Calculated properties

crystal, space group, system, theory, VBM depth below vacuum [eV]
BaCaSi, Pnma, "(100) surface, 16.9 Å film", r²SCAN+rVV10, 3.76